With r2SCAN, we obtain for Cu2Ni8Co (C2/m, No. 12) a saturation magnetization of 0.72 T and a spin polarization ratio at the Fermi level of -67 %.
Calculations on Ni4MnLa (P-6m2, No. 187) with r2SCAN yield a saturation magnetization of 0.66 T and a spin polarization ratio at the Fermi level of -56 %.
Calculations on TiKRb2Br6 (Pmmn, No. 59) with r2SCAN+U+rVV10 yield a saturation magnetization of 0.032 T.
With r2SCAN+U, we obtain for ScFeCsF6 (C2, No. 5) a saturation magnetization of 0.27 T.
Calculations on Ba2UTiTe7 (Pnma) with r2SCAN+rVV10 yield a saturation magnetization of 0.076 T and a spin polarization ratio at the Fermi level of 41 %.
Calculations on Cs2LaUS4 (P2/m) with r2SCAN+rVV10 yield a saturation magnetization of 0.14 T and a spin polarization ratio at the Fermi level of 97 %.
With r2SCAN, we obtain for FeTa4Si3 (I4/mcm, No. 140) a saturation magnetization of 0.24 T and a spin polarization ratio at the Fermi level of -24 %.
Calculations on PdVTi3 (Ima2, No. 46) with r2SCAN yield a saturation magnetization of 0.013 T and a spin polarization ratio at the Fermi level of -4 %.